Calculated properties

| formula | symmetry | system | method | remark | result |
|---|---|---|---|---|---|
| Ga2O3 | #167 | corundum-type structure, in shear on (0001) along [1-100], other stresses relaxed | r²SCAN | - | true shear stress at a shear strain of 15.8% 9.42 GPa; true shear stress at a shear strain of 17.5% 9.65 GPa; true shear stress at a shear strain of 21% 9.74 GPa; true shear stress at a shear strain of 24.5% 9.62 GPa; true shear stress at a shear strain of 28% 9.31 GPa |
| AlAs | #216 | in shear on (110) along [1-10], other stresses relaxed | RPBE | - | true shear stress at a shear strain of 21% 4.92 GPa; true shear stress at a shear strain of 24.5% 5.47 GPa; true shear stress at a shear strain of 28% 5.94 GPa; true shear stress at a shear strain of 31.5% 6.33 GPa; true shear stress at a shear strain of 35% 6.50 GPa; true shear stress at a shear strain of 38.5% 6.57 GPa |
| CoSi2 | #225 | fluorite-type structure, in shear on (110) along [1-10], other stresses relaxed | RPBE | past the first instability in r2SCAN | true shear stress at a shear strain of 21% 9.34 GPa; true shear stress at a shear strain of 24.5% 11.0 GPa; true shear stress at a shear strain of 28% 12.8 GPa; true shear stress at a shear strain of 31.5% 15.3 GPa; true shear stress at a shear strain of 35% 17.7 GPa; true shear stress at a shear strain of 38.5% 20.0 GPa |
| InN | P63mc | wurtzite structure, in shear on (0001) along [2-1-10], other stresses relaxed | RPBE | - | true shear stress at a shear strain of 21% 7.88 GPa; true shear stress at a shear strain of 24.5% 8.45 GPa; true shear stress at a shear strain of 28% 8.67 GPa; true shear stress at a shear strain of 31.5% 8.45 GPa |
| Fe | Im-3m | in shear on (112) along [11-1], other stresses relaxed | RPBE | functionals differ widely for this metal | true shear stress at a shear strain of 1.4% 0.94 GPa; true shear stress at a shear strain of 3.5% 2.33 GPa; true shear stress at a shear strain of 7% 4.35 GPa; true shear stress at a shear strain of 10.5% 6.20 GPa; true shear stress at a shear strain of 14% 8.00 GPa; true shear stress at a shear strain of 17.5% 9.68 GPa |
| GaAs | #216 | ordered alloy with Mn substituting for 1 of 8 Ga atoms, neutral Ga7MnAs8 cell of symmetry F-43m, in shear on (111) along [11-2], other stresses relaxed | r²SCAN | - | true shear stress at a shear strain of 35.9% 5.37 GPa; true shear stress at a shear strain of 36.8% 5.21 GPa; true shear stress at a shear strain of 38.5% 5.09 GPa |
| SnAu | #194 | NiAs-type structure, in shear on (10-10) along [-12-10], other stresses relaxed | GGA-PBEsol | past the first instability in r2SCAN | true shear stress at a shear strain of 31.5% 3.09 GPa; true shear stress at a shear strain of 35% 3.18 GPa; true shear stress at a shear strain of 36.8% 3.14 GPa; true shear stress at a shear strain of 38.5% 2.98 GPa |
| SnS2 | P-3m1 | 1T polytype, in shear on (0001) along [1-100], other stresses relaxed | r2SCAN+rVV10 | the indices depend on the axes' setting, which may be turned 180° about c from the usual one | true shear stress at a shear strain of 1.4% 0.12 GPa; true shear stress at a shear strain of 3.5% 0.26 GPa; true shear stress at a shear strain of 5.2% 0.34 GPa; true shear stress at a shear strain of 6.1% 0.36 GPa; true shear stress at a shear strain of 7% 0.37 GPa; true shear stress at a shear strain of 8% 0.38 GPa |
| Ni3Si | Pm-3m | L12 structure, in shear on (111) along [11-2], other stresses relaxed | r²SCAN | - | true shear stress at a shear strain of 1.4% 1.39 GPa; true shear stress at a shear strain of 3.5% 3.32 GPa |
| IrO2 | #136 | rutile-type structure, in shear on (110) along [001], other stresses relaxed | RPBE | - | true shear stress at a shear strain of 1.4% 1.52 GPa; true shear stress at a shear strain of 3.5% 3.80 GPa; true shear stress at a shear strain of 7% 7.53 GPa; true shear stress at a shear strain of 10.5% 11.2 GPa; true shear stress at a shear strain of 14% 14.6 GPa; true shear stress at a shear strain of 17.5% 17.7 GPa |